First-principles data

Task: estimate the r2SCAN+rVV10 on rescaled PBEsol geometries result for the B step (close-packed, with a triangular microfacet) on the (111) surface of Al3Sc (L12 structure, unreconstructed, one layer high) (remark: this method missed its lab check).
Answer: ratio of step energies (this one's per length to that of the A step (close-packed, with a square microfacet)) 1.31

Q: What does r2SCAN+rVV10 give for a surface Ru atom (bonded to 9 Ru, and to C of the adsorbate; 1.1 Å below the adsorbate-free surface's top heavy atom) beside the adsorbed product of the step Ru(dmbd)(CO)3 → Ru(dmbd)(CO)2* + CO* (dmbd = 2,3-dimethylbutadiene) on (2×2)-O/Ru(0001) (0.25 ML, hcp hollow) (areal coverage of 0.99 per square nanometer) (remark: the product may have lower forms)?
A: The shortest bond length Ru-Ru is 2.66 Å, the longest bond length Ru-Ru is 2.71 Å and the bond length Ru-C (to the adsorbate) is 1.88 Å.

Q: What does rev-vdW-DF2//r2SCAN+rVV10 give for the reaction O-H* + MoO2Cl2 → O-MoO2Cl* + HCl at a full inhibitor layer of trimethoxy(propyl)silane (bound by Si(nPr)(OMe)3 + H* → SiC5H13O2* + CH4O; 2.5 per nm²), less one molecule per cell, on amorphous HfO$_{2}$ film surface with an areal OH density of 6.7/nm² (supercell area of 1.19 nm²) (remark: not checked against measurements; an unconfirmed saddle; one patch of a glass that a learned potential made)?
A: The transition-state energy (relative to the separated reactants) is -0.55 eV, the activation barrier (from the adsorbed state) is 0.72 eV and the shift of the transition-state energy by the inhibitor (inhibited less uninhibited surface, each at its best site) is 0.25 eV.

Task: estimate the rev-vdW-DF2//r2SCAN+rVV10 result for the reaction Ru(PhEt)(Et-chd) → C16H21Ru* + H* (by C-H scission; Ru(PhEt)(Et-chd) = (1-ethyl-1,4-cyclohexadiene)(ethylbenzene)ruthenium) on Cu2O(100) with 5.6 bridging OH per nm² (a model of copper's native oxide) (1.43 nm² cell) (remark: r2SCAN+rVV10 missed its lab check on barriers; a lower path may exist; crowded by its periodic images).
Answer: activation barrier (from the adsorbed state) 1.57 eV and transition-state energy (relative to the separated reactants) 0.67 eV

Task: estimate the one-shot HSE06 on r2SCAN+rVV10 orbitals and geometries result for a free-standing (-201) film of 6 cation layers cut from β (C2/m) Ga2O3 (indexed on a 12.2 × 3.0 × 5.8 Å cell, 2×1 cell, with 1 H2O taken up on each face per 45 Å² cell) (remark: not checked against measurements; sensitive to the arrangement of H).
Answer: change in ionisation energy from the bare film (from the bulk band edge, mean of both faces) -0.54 eV

Task: estimate the transition-state theory on r2SCAN+rVV10 result for the reaction HfI4 → HfI3* + I* at a full inhibitor layer of butanethiol (bound by BuSH → C4H9* + S* + ½ H2; 2.7 per nm²), less one molecule per cell, on clean W(110) surface (lateral cell area 1.48 nm², under 10 Pa of gas) (remark: not checked against measurements; from a constrained structure, not a true saddle; the inhibitors move aside, over an unknown barrier; the product can fall back, so it assumes a further step that takes 1 s; with estimated vibrations).
Answer: log10 of the net rate per site in s⁻¹, ignoring competing reactions (150 °C) -0.2, log10 of the net rate per site in s⁻¹, ignoring competing reactions (250 °C) 0.0 and log10 of the net rate per site in s⁻¹, ignoring competing reactions (350 °C) 0.1

Task: estimate the DFT (PBEsol) result for the Ni$_{\mathrm{Ti}}$ defect in alpha-Ti (space group No. 194) (remark: this method missed its lab check).
Answer: change in formation energy at a hydrostatic volume change of -1.5% -92 meV, change in formation energy at a hydrostatic volume change of +1.5% 89 meV, change in formation energy at -2% biaxial strain in the (001) plane -138 meV, change in formation energy at +2% biaxial strain in the (001) plane 82 meV, change in formation energy at -1% strain under uniaxial stress along [100] -20 meV and change in formation energy at +1% strain under uniaxial stress along [100] 14 meV

Task: estimate the r2SCAN+rVV10 result for the Ruddlesden-Popper form of Ca$_{2}$HfO$_{4}$ (stress-free, space group Pbca) (remark: not checked against measurements).
Answer: share of O in the valence band edge 0.93, share of Ca in the valence band edge 0.05, share of Hf in the conduction band edge 0.76, share of Ca in the conduction band edge 0.19 and share of O in the conduction band edge 0.05

Q: What does ωB97X-D3(BJ) give for gaseous BClI (name: chloroiodoboron)?
A: The harmonic wavenumber (mode 1 of 3 in ascending order) is 197 cm-1, the harmonic wavenumber (mode 2 of 3 in ascending order) is 548 cm-1 and the harmonic wavenumber (mode 3 of 3 in ascending order) is 943 cm-1.

Task: estimate the transition-state theory with Eckart tunneling on CCSD(T)//ωB97X-D3(BJ) result for the gas-phase abstraction SiH2Cl2 + H → SiH2Cl + HCl (remark: this method's rates of abstraction were about tenfold off measurements; part of the path wasn't followed, so the barrier may be higher).
Answer: log10 of the rate constant in cm³ molecule⁻¹ s⁻¹ (100 °C, high-pressure limit) -18.5, log10 of the rate constant in cm³ molecule⁻¹ s⁻¹ (200 °C, high-pressure limit) -16.7, log10 of the rate constant in cm³ molecule⁻¹ s⁻¹ (300 °C, high-pressure limit) -15.6 and log10 of the rate constant in cm³ molecule⁻¹ s⁻¹ (400 °C, high-pressure limit) -14.8

Task: estimate the r2SCAN-D4//PBE0-D3(BJ) result for the gas-phase reaction TaCl4(OSiMe3) → TaCl4 + OSiMe3 (remark: not checked against measurements).
Answer: bond dissociation enthalpy at 298 K 457.4 kJ/mol

Task: estimate the ωB97M-V/SMD//B3LYP-D4 result for Si–N bond cleavage by OH⁻ at Si(NH$_{2}$)$_{2}$-NH in the Si(NH$_{2}$)$_{2}$NH(SiH$_{2}$NH)$_{2}$ ring (silicon nitride cluster model) in aqueous solution (associative pathway, 3 additional explicit waters, etchant concentration 1 mol/L) (remark: this method missed its lab check; ωB97M-V's Si-N barriers are far below those from measured etch rates).
Answer: Gibbs energy barrier at 25 °C (largest rise from the reactants or any minimum reached first) 69.3 kJ/mol, log10 of the Eyring rate per bond in s⁻¹ (25 °C, 1 mol/L of etchant) 0.7 and log10 of the second-order Eyring rate constant per bond in L mol⁻¹ s⁻¹ (25 °C, dilute limit) 0.7

Task: estimate the HSE06 hybrid DFT result for amorphous SiO$_{2}$ sandwiched between W(110) electrodes, with extra oxygen at an areal density of 1.8 atoms/nm² (remark: one small model of the interface).
Answer: number of Bader electrons gained by the electrode per interface area -5.11 per nm²

Task: estimate the HSE06 hybrid DFT result for HfO$_{2}$ doped with 12.5% V (cation-site basis) in the polar orthorhombic Pca2_1 phase, with 3.12% cation vacancies (cation-site basis) as charge compensation (zero stress, single Hf$_{27}$V$_{4}$O$_{64}$ SQS, single domain, axis 1 ∥ long axis, axis 3 ∥ P (fluorite reference)) (remark: not checked against measurements).
Answer: piezoelectric constant d33 -6.6 pm/V, piezoelectric constant d31 -20.9 pm/V, piezoelectric constant d32 -1.4 pm/V, piezoelectric constant d15 -11.6 pm/V, piezoelectric constant d24 6.2 pm/V and piezoelectric constant d33,f of a clamped film (along c) -7.53 pm/V

Task: estimate the r2SCAN meta-GGA result for an O atom (bonded to 2 Ga and 1 Zn; 2.69 Å from the defect) at interstitial H (charge -1; as H on metal; nearest metals Ga at 1.6 Å, Ga at 2.2 Å, Ga at 3.0 Å, Zn at 3.1 Å and Zn at 3.3 Å) in non-crystalline Ga-Zn oxide of metal composition Ga:Zn = 1:1 (remark: not checked against measurements; a learned potential made the glass; usually not the lowest form at this charge; without the cell's charged background, about 0.2 eV higher per unit of positive charge; with the core hole its sign may differ).
Answer: initial-state O 1s binding-energy shift (relative to its element's mean in the defect-free film) 0.07 eV and initial-state O 1s binding-energy shift (relative to the same atom without the defect) -0.27 eV

Task: estimate the ωB97M-V//ωB97X-D3(BJ) result for the CoCl(NH$_{2}$) + Cl channel of gas-phase CoCl$_{2}$(NH$_{2}$) dissociation (remark: not checked against measurements).
Answer: bond dissociation energy at 0 K 2.13 eV